DFT results

a learned potential run on Ba₃Mn₂O₅ [C2/m, No. 12] finished: relative energy ΔE of the most stable other search candidate vs. this crystal (both optimised with a machine-learned potential alone) = -157 meV atom⁻¹